Computed values

PET-OMAD-S (machine-learned potential) predicts that ZnCd<sub>3</sub>Se<sub>4</sub> (zinc cadmium selenide) (Cm) has a shear modulus (VRH average) of 16.53 GPa, a modulus of elasticity (Hill average) of 44.93 GPa, a maximum phonon frequency at Γ (simulation cell) of 195.6 cm-1, an energy relative to the composition-weighted average of CdSe and ZnSe in their P63mc forms of 12.74 meV atom⁻¹, a VRH Poisson's ratio of 0.359 and a longitudinal acoustic velocity (polycrystalline average) of 3.662 km/s.
r2SCAN predicts that zinc blende aluminum phosphide (+1.2% (001) biaxial strain) has an E<sub>strained</sub> − E<sub>unstrained</sub> of 2.487 meV atom⁻¹ and a mean in-plane stress σ<sub>∥</sub> (positive = tensile) of 1.614 GPa.